Simulation summary

Task: estimate the HSE06 on r2SCAN geometries result for an O atom (bonded to 1 In, 1 Ga and 1 Zn; to 3 In and 1 Zn without the defect; 3.37 Å from the defect) at interstitial H (charge -1; as a hydroxyl; nearest metals Zn at 2.3 Å, In at 2.6 Å, In at 2.7 Å, In at 2.8 Å and Ga at 2.9 Å) in underdense amorphous InGaZnO4 of density 4.75 g/cm³ (remark: such values missed their lab check; a learned potential made the glass; metals trap two of the electrons, and in HSE06 such forms are almost never as stable as charge +1; includes a lasting rearrangement of the glass).
Answer: quadrupole coupling C_Q of ¹⁷O -5.36 MHz